formula	symmetry	system	method	result
ZrRhCu	Cmcm, orthorhombic	wavelength: 633, thickness: 10	DFT (PBEsol)	average C_abs/V of a small sphere in water (λ = 400–700 nm) 12.8 μm² per μm³; average C_abs/V of a small sphere in water (λ = 700–1350 nm) 5.2 μm² per μm³; mean imaginary relative permittivity ε″ due to interband transitions in the 800–2500 nm range 37.8
Ca2IrO4	P-62m	-	r2SCAN meta-GGA	average C_abs/V of a small sphere in water (λ = 400–700 nm) 3.3 μm² per μm³
BiNiO₃	P2₁/c, monoclinic	-	r²SCAN+rVV10	average C_abs/V of a small sphere in water (λ = 400–700 nm) 16.8 μm² per μm³
Mn₆AlSi	C2/m, monoclinic	wavelength: 633, thickness: 10	r2SCAN meta-GGA	average C_abs/V of a small sphere in water (λ = 400–700 nm) 13.6 μm² per μm³; average C_abs/V of a small sphere in water (λ = 700–1350 nm) 4.2 μm² per μm³; mean imaginary relative permittivity ε″ due to interband transitions in the 800–2500 nm range 39.8
inverse perovskite Ti₃InN	-	-	r2SCAN meta-GGA	average C_abs/V of a small sphere in water (λ = 400–700 nm) 11.8 μm² per μm³
ScIr₃B₂	P6/mmm, hexagonal	wavelength: 633, thickness: 10	DFT (PBEsol)	average C_abs/V of a small sphere in water (λ = 400–700 nm) 10.2 μm² per μm³; average C_abs/V of a small sphere in water (λ = 700–1350 nm) 3.8 μm² per μm³; mean imaginary relative permittivity ε″ due to interband transitions in the 800–2500 nm range 17.6
Sr2Rh12Sn7	P-6	wavelength: 633, thickness: 10	DFT (PBEsol)	average C_abs/V of a small sphere in water (λ = 400–700 nm) 19.8 μm² per μm³; average C_abs/V of a small sphere in water (λ = 700–1350 nm) 4.7 μm² per μm³; mean imaginary relative permittivity ε″ due to interband transitions in the 800–2500 nm range 48.9
Ge₂TeSe	Pm, monoclinic	-	r²SCAN+rVV10	average C_abs/V of a small sphere in water (λ = 400–700 nm) 10.5 μm² per μm³
BaBi₂O₅	Cmcm, orthorhombic	-	r2SCAN meta-GGA	average C_abs/V of a small sphere in water (λ = 400–700 nm) 14.8 μm² per μm³
TiMo₃N₄	Pm-3m, cubic	-	r2SCAN meta-GGA	average C_abs/V of a small sphere in water (λ = 400–700 nm) 19.4 μm² per μm³
ScNiBC	P4/nmm, tetragonal	wavelength: 633, thickness: 10	DFT (PBEsol)	average C_abs/V of a small sphere in water (λ = 400–700 nm) 14.8 μm² per μm³; average C_abs/V of a small sphere in water (λ = 700–1350 nm) 5.5 μm² per μm³; mean imaginary relative permittivity ε″ due to interband transitions in the 800–2500 nm range 31.2
Ti₅In₂Sb	I4/mcm, tetragonal	wavelength: 633, thickness: 10	r2SCAN meta-GGA	average C_abs/V of a small sphere in water (λ = 400–700 nm) 14.3 μm² per μm³; average C_abs/V of a small sphere in water (λ = 700–1350 nm) 4.5 μm² per μm³; mean imaginary relative permittivity ε″ due to interband transitions in the 800–2500 nm range 33.9